Computed values

RPA@r2SCAN predicts that ordered Hf₀.₇₅Zr₀.₂₅S₂ in Cm has a formation energy of -1.83 eV per atom.
MS-B86bl predicts that a (0001)-oriented surface of V₂WMo₂ in R3̄m (8.9 Å film) has a density of states within about 0.2 eV of the Fermi level of 0.916 states/eV per atom.
HISS gives a (001)-oriented surface of VNbO₄ in I4₁/a (10.1 Å film) a magnetic moment of 0.33 μB per atom.
r2SCAN meta-GGA predicts that substitutional Au on the Ti site in anti-CdI2-type Ti₂O in P3̄m1 (12.5% Au) has a lattice constant a of 2.978 Å, a lattice constant c of 4.929 Å, a mean distance from the doped site to its 3 nearest neighbours of 2.582 Å and a change in volume per atom of 4.324 %.
HSEsol gives a neutral missing F atom (2-fold site) in Rb₂NaNbOF₅ in I4mm (30-atom cell) (remark: doubtful: the average over energy may be far from the value at the Fermi level itself, and can even change the other way) a density of states within about 0.4 eV of the Fermi level of 0.286 states/eV per atom.
HSE06 hybrid DFT gives a neutral Ag vacancy in TiAgAl2 in I-4m2 (36-atom cell, from the pure elements) (remark: doubtful: it includes the strain energy of another functional's geometry) a formation energy of 1.39 eV.
HSE06 hybrid DFT predicts that a (100)-oriented surface of ZrTi₂C₃ in I4/mmm (9.4 Å film) has a density of states within about 0.2 eV of the Fermi level of 0.211 states/eV per atom.
HSEsol+SOC gives a (001)-oriented surface of CaMgGe in Pnma (16.6 Å film) an electron affinity of 2.27 eV.